First-principles data

DFT-r2SCAN run on CaZrAs₂ (R3̄m) finished: ρ(300 K) for 8 nm × 8 nm wire (r2SCAN, SOC-corrected where applicable) = 113.4 μΩ·cm, Drude relaxation time at 300 K (r2SCAN, with any spin-orbit correction) = 22.3 fs, phonon-limited electrical resistivity at 77 K from the Ziman formula = 7.06 μΩ·cm, plasma energy ħω_p calculated with r2SCAN, including any SOC shift = 2.11 eV, r2SCAN phonon-limited temperature coefficient of resistivity α at 300 K with any correction for spin-orbit coupling = 0.365 % per K, r2SCAN electrical resistivity anisotropy ratio (max/min, including any SOC correction) = 1.36
DFT-r2SCAN run on Tb₂Ni₂In (Cmmm) finished: ρ(300 K) for 8 nm × 8 nm wire (r2SCAN, SOC-corrected where applicable) = 19.0 μΩ·cm, Drude relaxation time at 300 K = 12.8 fs, ρ_ph(77 K) from Ziman's formula (r2SCAN, with any SOC correction) = 3.89 μΩ·cm, plasma energy ħω_p (r2SCAN) = 4.37 eV, r2SCAN phonon-limited temperature coefficient of resistivity α at 300 K with any correction for spin-orbit coupling = 0.349 % per K, r2SCAN electrical resistivity anisotropy ratio (max/min, including any SOC correction) = 3.41
DFT-r2SCAN run on Zr4SiC2 (Cmcm) finished: ρ(300 K) for 8 nm × 8 nm wire (r2SCAN, SOC-corrected where applicable) = 47.8 μΩ·cm, Drude relaxation time at 300 K (r2SCAN, with any spin-orbit correction) = 10.2 fs, phonon-limited electrical resistivity at 77 K from the Ziman formula = 4.79 μΩ·cm, plasma energy ħω_p calculated with r2SCAN, including any SOC shift = 3.17 eV, r2SCAN phonon-limited temperature coefficient of resistivity α at 300 K with any correction for spin-orbit coupling = 0.419 % per K, r2SCAN electrical resistivity anisotropy ratio (max/min, including any SOC correction) = 1.89
DFT-r2SCAN run on Ti₆ON₂ (P3̄1m), spin-orbit: if heavy finished: ρ(300 K) for 8 nm × 8 nm wire (r2SCAN, SOC-corrected where applicable) = 111.8 μΩ·cm
DFT-r2SCAN run on ZrNb₂Pd₉ (I4/mmm) finished: ρ(300 K) for 8 nm × 8 nm wire (r2SCAN, SOC-corrected where applicable) = 21.1 μΩ·cm, Drude relaxation time at 300 K = 24.3 fs, ρ_ph(77 K) from Ziman's formula (r2SCAN, with any SOC correction) = 1.87 μΩ·cm, plasma energy ħω_p (r2SCAN) = 4.09 eV, r2SCAN phonon-limited temperature coefficient of resistivity α at 300 K with any correction for spin-orbit coupling = 0.360 % per K, r2SCAN electrical resistivity anisotropy ratio (max/min, including any SOC correction) = 2.92
DFT-r2SCAN run on Y₆In₃O₂ (I4/mmm) finished: ρ(300 K) for 8 nm × 8 nm wire (r2SCAN, SOC-corrected where applicable) = 73.8 μΩ·cm, Drude relaxation time at 300 K (r2SCAN, with any spin-orbit correction) = 17.7 fs, ρ_ph(77 K) from Ziman's formula (r2SCAN, with any SOC correction) = 13.29 μΩ·cm, plasma energy ħω_p calculated with r2SCAN, including any SOC shift = 1.92 eV, r2SCAN phonon-limited temperature coefficient of resistivity α at 300 K with any correction for spin-orbit coupling = 0.361 % per K, r2SCAN electrical resistivity anisotropy ratio (max/min, including any SOC correction) = 10.65
DFT-r2SCAN run on Tm₅Al₂O₂ (Imma) finished: ρ(300 K) for 8 nm × 8 nm wire (r2SCAN, SOC-corrected where applicable) = 90.3 μΩ·cm, Drude relaxation time at 300 K (r2SCAN, with any spin-orbit correction) = 9.9 fs, ρ_ph(77 K) from Ziman's formula (r2SCAN, with any SOC correction) = 19.71 μΩ·cm, plasma energy ħω_p calculated with r2SCAN, including any SOC shift = 2.22 eV, phonon-limited (1/ρ)(dρ/dT) at T = 300 K = 0.358 % per K, r2SCAN electrical resistivity anisotropy ratio (max/min, including any SOC correction) = 2.32
DFT-r2SCAN run on Sc₅S₇ (C2/m) finished: ρ(300 K) for 8 nm × 8 nm wire (r2SCAN, SOC-corrected where applicable) = 57.6 μΩ·cm, Drude relaxation time at 300 K (r2SCAN, with any spin-orbit correction) = 14.2 fs, ρ_ph(77 K) from Ziman's formula (r2SCAN, with any SOC correction) = 8.25 μΩ·cm, plasma energy ħω_p calculated with r2SCAN, including any SOC shift = 2.05 eV, phonon-limited (1/ρ)(dρ/dT) at T = 300 K = 0.395 % per K, r2SCAN electrical resistivity anisotropy ratio (max/min, including any SOC correction) = 10.34
DFT-r2SCAN run on A15 V₃As (Pm3̄n) finished: ρ(300 K) for 8 nm × 8 nm wire (r2SCAN, SOC-corrected where applicable) = 99.9 μΩ·cm, Drude relaxation time at 300 K (r2SCAN, with any spin-orbit correction) = 12.6 fs, ρ_ph(77 K) from Ziman's formula (r2SCAN, with any SOC correction) = 5.45 μΩ·cm, plasma energy ħω_p calculated with r2SCAN, including any SOC shift = 2.27 eV, r2SCAN phonon-limited temperature coefficient of resistivity α at 300 K with any correction for spin-orbit coupling = 0.409 % per K, r2SCAN electrical resistivity anisotropy ratio (max/min, including any SOC correction) = 1.00
DFT-r2SCAN run on Li₂AgGa (F4̄3m), spin-orbit: if heavy finished: ρ(300 K) for 8 nm × 8 nm wire (r2SCAN, SOC-corrected where applicable) = 19.4 μΩ·cm
DFT-r2SCAN run on LaGa₂ (P6/mmm), spin-orbit: if heavy finished: ρ(300 K) for 8 nm × 8 nm wire (r2SCAN, SOC-corrected where applicable) = 61.5 μΩ·cm
DFT-r2SCAN run on Zr₂Nb₂C₃ (C2/m) finished: ρ(300 K) for 8 nm × 8 nm wire (r2SCAN, SOC-corrected where applicable) = 28.3 μΩ·cm, Drude relaxation time at 300 K (r2SCAN, with any spin-orbit correction) = 16.5 fs, ρ_ph(77 K) from Ziman's formula (r2SCAN, with any SOC correction) = 1.67 μΩ·cm, plasma energy ħω_p calculated with r2SCAN, including any SOC shift = 3.81 eV, r2SCAN phonon-limited temperature coefficient of resistivity α at 300 K with any correction for spin-orbit coupling = 0.458 % per K, r2SCAN electrical resistivity anisotropy ratio (max/min, including any SOC correction) = 2.31
DFT-r2SCAN run on B2 TiRu (Pm-3m), spin-orbit: if heavy finished: ρ(300 K) for 8 nm × 8 nm wire (r2SCAN, SOC-corrected where applicable) = 25.9 μΩ·cm
DFT-r2SCAN run on NbNi₄Ag (F4̄3m), spin-orbit: if heavy finished: ρ(300 K) for 8 nm × 8 nm wire (r2SCAN, SOC-corrected where applicable) = 57.7 μΩ·cm
DFT-r2SCAN run on BaSr₂Zn₄ (Immm) finished: ρ(300 K) for 8 nm × 8 nm wire (r2SCAN, SOC-corrected where applicable) = 61.3 μΩ·cm, Drude relaxation time at 300 K (r2SCAN, with any spin-orbit correction) = 7.7 fs, ρ_ph(77 K) from Ziman's formula (r2SCAN, with any SOC correction) = 10.78 μΩ·cm, plasma energy ħω_p calculated with r2SCAN, including any SOC shift = 3.58 eV, r2SCAN phonon-limited temperature coefficient of resistivity α at 300 K with any correction for spin-orbit coupling = 0.342 % per K, electrical resistivity anisotropy ratio (max/min) = 1.30
DFT-r2SCAN run on Zr4N (P-3m1), spin-orbit: if heavy finished: ρ(300 K) for 8 nm × 8 nm wire (r2SCAN, SOC-corrected where applicable) = 76.6 μΩ·cm
DFT-r2SCAN run on ordered Zr₀.₅Ti₀.₅Si (Pmn2₁) finished: ρ(300 K) for 8 nm × 8 nm wire (r2SCAN, SOC-corrected where applicable) = 59.8 μΩ·cm, Drude relaxation time at 300 K (r2SCAN, with any spin-orbit correction) = 34.3 fs, ρ_ph(77 K) from Ziman's formula (r2SCAN, with any SOC correction) = 1.95 μΩ·cm, plasma energy ħω_p calculated with r2SCAN, including any SOC shift = 2.52 eV, r2SCAN phonon-limited temperature coefficient of resistivity α at 300 K with any correction for spin-orbit coupling = 0.410 % per K, electrical resistivity anisotropy ratio (max/min) = 1.03
DFT-r2SCAN run on Er₄Ni₃Ga (Pmm2) finished: ρ(300 K) for 8 nm × 8 nm wire (r2SCAN, SOC-corrected where applicable) = 43.4 μΩ·cm, Drude relaxation time at 300 K (r2SCAN, with any spin-orbit correction) = 10.2 fs, ρ_ph(77 K) from Ziman's formula (r2SCAN, with any SOC correction) = 9.62 μΩ·cm, plasma energy ħω_p calculated with r2SCAN, including any SOC shift = 3.18 eV, phonon-limited (1/ρ)(dρ/dT) at T = 300 K = 0.346 % per K, r2SCAN electrical resistivity anisotropy ratio (max/min, including any SOC correction) = 3.31
DFT-r2SCAN run on Ti₅Ge₃ (P6₃/mcm) finished: ρ(300 K) for 8 nm × 8 nm wire (r2SCAN, SOC-corrected where applicable) = 45.0 μΩ·cm, Drude relaxation time at 300 K = 15.4 fs, ρ_ph(77 K) from Ziman's formula (r2SCAN, with any SOC correction) = 6.81 μΩ·cm, plasma energy ħω_p (r2SCAN) = 2.38 eV, r2SCAN phonon-limited temperature coefficient of resistivity α at 300 K with any correction for spin-orbit coupling = 0.381 % per K, r2SCAN electrical resistivity anisotropy ratio (max/min, including any SOC correction) = 2.09
DFT-r2SCAN run on MoNi₄ (I4/m) finished: ρ(300 K) for 8 nm × 8 nm wire (r2SCAN, SOC-corrected where applicable) = 36.8 μΩ·cm, Drude relaxation time at 300 K = 13.5 fs, ρ_ph(77 K) from Ziman's formula (r2SCAN, with any SOC correction) = 3.77 μΩ·cm, plasma energy ħω_p (r2SCAN) = 3.29 eV, r2SCAN phonon-limited temperature coefficient of resistivity α at 300 K with any correction for spin-orbit coupling = 0.381 % per K, r2SCAN electrical resistivity anisotropy ratio (max/min, including any SOC correction) = 1.46
DFT-r2SCAN run on NbMoB (Cmcm) finished: ρ(300 K) for 8 nm × 8 nm wire (r2SCAN, SOC-corrected where applicable) = 31.1 μΩ·cm, Drude relaxation time at 300 K (r2SCAN, with any spin-orbit correction) = 14.9 fs, ρ_ph(77 K) from Ziman's formula (r2SCAN, with any SOC correction) = 1.33 μΩ·cm, plasma energy ħω_p (r2SCAN) = 4.56 eV, r2SCAN phonon-limited temperature coefficient of resistivity α at 300 K with any correction for spin-orbit coupling = 0.420 % per K, r2SCAN electrical resistivity anisotropy ratio (max/min, including any SOC correction) = 1.23
DFT-r2SCAN run on alpha2-Ti₃Al finished: ρ(300 K) for 8 nm × 8 nm wire (r2SCAN, SOC-corrected where applicable) = 39.3 μΩ·cm, Drude relaxation time at 300 K = 19.1 fs, ρ_ph(77 K) from Ziman's formula (r2SCAN, with any SOC correction) = 5.45 μΩ·cm, plasma energy ħω_p (r2SCAN) = 2.24 eV, r2SCAN phonon-limited temperature coefficient of resistivity α at 300 K with any correction for spin-orbit coupling = 0.386 % per K, r2SCAN electrical resistivity anisotropy ratio (max/min, including any SOC correction) = 3.11
DFT-r2SCAN run on Pd₂Cu₅Ga (Pbam) finished: ρ(300 K) for 8 nm × 8 nm wire (r2SCAN, SOC-corrected where applicable) = 23.7 μΩ·cm, Drude relaxation time at 300 K = 26.8 fs, ρ_ph(77 K) from Ziman's formula (r2SCAN, with any SOC correction) = 1.17 μΩ·cm, plasma energy ħω_p (r2SCAN) = 5.20 eV, r2SCAN phonon-limited temperature coefficient of resistivity α at 300 K with any correction for spin-orbit coupling = 0.355 % per K, r2SCAN electrical resistivity anisotropy ratio (max/min, including any SOC correction) = 1.29
DFT-r2SCAN run on ZrRh₂Cu (P4/mmm) finished: ρ(300 K) for 8 nm × 8 nm wire (r2SCAN, SOC-corrected where applicable) = 24.6 μΩ·cm, Drude relaxation time at 300 K (r2SCAN, with any spin-orbit correction) = 13.1 fs, phonon-limited electrical resistivity at 77 K from the Ziman formula = 3.04 μΩ·cm, plasma energy ħω_p calculated with r2SCAN, including any SOC shift = 4.41 eV, r2SCAN phonon-limited temperature coefficient of resistivity α at 300 K with any correction for spin-orbit coupling = 0.359 % per K, r2SCAN electrical resistivity anisotropy ratio (max/min, including any SOC correction) = 1.48